First-principles data

| Crystal | Space group | Case | Theory | Remark | Result |
|---|---|---|---|---|---|
| CaGe₄Rh₄Y | Cmmm | substitutional iridium on the rhodium site, 1 out of 12 | LDA | doubtful: it includes the strain energy of another functional's geometry | substitution energy 0.3 eV |
| La2ZnIrO6 | P21/c | (010) surface, 8.6 Å film | HSE | - | IP 5.3 eV |
| Ba₃O₇Sc₂ | I4/mmm | neutral vacant oxygen site (site 3 of 3), 24-atom cell, μi = μi(pure element) | SCAN+rVV10 | doubtful: it includes the strain energy of another functional's geometry | E_form 0.2 eV |
| La2Pt3Zn2 | P21/m | neutral La interstitial, 28-atom cell | GGA-PBEsol | - | maximum atomic displacement in the host lattice 0.680 Å |